At the r2SCAN meta-GGA level, a free-standing 2D crystal of SnPt2S2Te3Se (+1.2% uniaxial strain along the shortest lattice vector) (remark: doubtful) shows an ionization potential of 5.57 eV.